{"compound": "CaIrNiP2", "space_group": "I-4m2, no. 119", "system": "substitutional carbon impurity at the phosphorus site (CP), 1-in-10 replacement", "method": "r²SCAN+rVV10+SOC", "N(E) within ~0.4 eV of E_F [states/eV per atom]": 0.459}
{"compound": "ordered CaZn2Ge0.5Si1.5", "space_group": "C222, no. 21", "method": "GGA-PBEsol", "N(E) within ~0.4 eV of E_F [states/eV per atom]": 0.183}
{"compound": "CaLa2SbN", "space_group": "P4/mmm, no. 123", "system": "neutral vacant calcium site (VCa), vs. pure elements, 30 atoms/cell", "method": "r²SCAN", "formation enthalpy [eV]": -0.04}
{"compound": "Na2LiWO3F3", "space_group": "R3, no. 146", "method": "GGA-PBEsol", "heat of formation [eV per atom]": -2.54}
{"compound": "SrAu4Sb", "space_group": "F-43m", "system": "neutral Sr-on-Sb antisite, 24-atom cell, from the pure elements", "method": "GGA-PBEsol", "formation enthalpy [eV]": -1.58}
{"compound": "Ni2AuInSb", "space_group": "P3m1, no. 156", "system": "substitutional tin impurity at the antimony site (SnSb), 1-in-6 replacement", "method": "GGA-PBEsol", "N(E) within ~0.4 eV of E_F [states/eV per atom]": 0.448}
{"compound": "Y6Pd4MgGa", "space_group": "I4/mmm", "method": "AM05", "remark": "doubtful: it includes the strain energy of another functional's geometry", "mixing enthalpy with respect to P4/mmm Y3Pd2Mg and P4/mmm Y3Pd2Ga [meV/atom]": 2.912}
{"compound": "Sr3PbTe4", "space_group": "P4/mmm, no. 123", "method": "DD-PBE0", "calculated largest eigenvalue gap in the neighborhood of the Fermi level [eV]": 1.909, "calculated E_LUMO − E_HOMO [eV]": 1.909}
{"compound": "Co2Pt5Ni5", "space_group": "C2/m, no. 12", "method": "HSE", "remark": "doubtful: the cell isn't fully relaxed", "N(E) within ~0.4 eV of E_F [states/eV per atom]": 0.366, "spin polarization near the Fermi level [%]": -36.70, "maximum local spin moment [μB]": 2.396}
{"compound": "Ag2CuSn", "space_group": "Pmmn", "system": "(100) surface, 9.2 Å film", "method": "GGA-PBEsol", "E_vac − E_F [eV]": 4.60}
{"compound": "calcium hafnium sulfide", "space_group": "Pnma, no. 62", "system": "substitutional zirconium impurity at the hafnium site (ZrHf), 1-in-8 replacement", "method": "r²SCAN", "a-axis length [Å]": 7.006, "b-axis lattice constant [Å]": 9.570, "lattice constant c [Å]": 6.537, "mean distance between the dopant and its 6 nearest neighbours [Å]": 2.553, "atomic volume change ΔΩ/Ω_0 [%]": 0.239}
{"compound": "Ti3TaRu4", "space_group": "P4/mmm, no. 123", "system": "neutral vacant tantalum site (VTa), vs. pure elements, 32 atoms/cell", "method": "r²SCAN", "formation enthalpy [eV]": 1.99}
{"compound": "Mg2WRh3", "space_group": "P4/mmm, no. 123", "system": "substitutional ruthenium impurity at the rhodium site (RuRh) (next to 8 Mg and 4 Rh), 1-in-12 replacement", "method": "GGA-PBEsol", "N(E) within ~0.4 eV of E_F [states/eV per atom]": 0.708}
{"compound": "BaHfAu2Ga2", "space_group": "P-6m2, no. 187", "system": "(11-20) surface plane, 8.9-Å-thick slab", "method": "HISS+SOC", "E_vac − E_F [eV]": 3.59}
{"compound": "Zr3MoRu2Si3", "space_group": "Cm, no. 8", "system": "neutral silicon-on-ruthenium antisite defect (SiRu), vs. pure elements, 27 atoms/cell", "method": "PET-OMat-S (machine-learned potential)", "formation enthalpy [eV]": 1.11}
{"compound": "BaVAs2O8", "space_group": "C2/m", "system": "(100) surface, 8.2 Å film", "method": "r²SCAN", "calculated band-gap energy [eV]": 0.94}
{"compound": "FrSeO2F", "space_group": "P21/m", "method": "PET-MAD-S 1.6 (machine-learned potential)", "remark": "doubtful: it relaxed to a cell whose proportions differ from the given one's by over 8%", "lowest q = 0 optical phonon frequency ν_opt (minus sign if imaginary) [cm-1]": 25.07}
{"compound": "BaPdCuSi", "space_group": "R3m", "method": "PET-MAD-S 1.6 (machine-learned potential)", "heat of formation [eV per atom]": -0.52}
{"compound": "SiSO", "space_group": "I2_12_12_1, no. 24", "method": "vdW-DF3-opt2", "remark": "doubtful: the cell and its end members may not have kept one structure", "mixing enthalpy with respect to I-42d SiS2 and I-42d SiO2 [meV/atom]": 95.66}
{"compound": "Mn2FeAs", "space_group": "F-43m, no. 216", "method": "GGA-PBEsol", "lowest q = 0 optical phonon frequency ν_opt (minus sign if imaginary) [cm-1]": 220.1}
{"compound": "MgY3Ir3Zn2", "space_group": "Amm2, no. 38", "method": "HSE12s", "calculated band-gap energy [eV]": 0.00}
{"compound": "MgHOF", "space_group": "Pnma, no. 62", "system": "substitutional phosphorus impurity at the oxygen site (PO), 1-in-8 replacement", "method": "GGA-PBEsol", "remark": "doubtful: two programs disagree under PBEsol", "maximum local spin moment [μB]": 0.352}
{"compound": "TiRu2Si", "space_group": "Fm-3m", "system": "(110) surface, 18.9 Å film", "method": "r²SCAN", "N(E) within ~0.2 eV of E_F [states/eV per atom]": 0.225}
{"compound": "TiNbI6", "space_group": "C2/m, no. 12", "method": "HSE06+D3(BJ)", "maximum local spin moment [μB]": 0.981}
{"compound": "Sn3TeSeS2", "space_group": "P-1, no. 2", "method": "LDA", "N(E) within ~0.4 eV of E_F [states/eV per atom]": 0.364}
{"compound": "Sc3MnC3", "space_group": "Cmcm", "method": "PET-OMat-S (machine-learned potential)", "bulk modulus B_0 [GPa]": 141}
{"compound": "NbWO5", "space_group": "C2/c, no. 15", "method": "PBEsol+DMFT", "calculated band-gap energy [eV]": 0.00}
{"compound": "Be3Cd12AsSe14", "space_group": "I-4, no. 82", "method": "GGA-PBEsol", "remark": "doubtful: the moment doesn't fit the electron count, so bands are partly filled on this k-mesh", "maximum local spin moment [μB]": 0.173}
{"compound": "Sr2Ag2ZrS5", "space_group": "C2/m", "system": "neutral Zr-on-Sr antisite, 30-atom cell", "method": "DD-RSH-CAM+SOC", "remark": "doubtful", "calculated largest eigenvalue gap in the neighborhood of the Fermi level [eV]": 1.129}
{"compound": "BaSbAsP", "space_group": "C2, no. 5", "method": "r²SCAN", "heat of formation [eV per atom]": -0.73}
{"compound": "Rb3TaSe2Po2", "space_group": "Fmm2, no. 42", "system": "(110) surface plane, 12.7-Å-thick slab", "method": "LDA", "VBM depth below vacuum [eV]": 4.89}
{"compound": "Mg2VO3", "space_group": "Immm", "system": "S substituting for O (site 2 of 2), 1 in 18", "method": "r²SCANh", "calculated largest eigenvalue gap in the neighborhood of the Fermi level [eV]": 3.087, "calculated E_LUMO − E_HOMO [eV]": 3.087, "total spin moment per cell [μB]": 0.000, "maximum local spin moment [μB]": 2.352}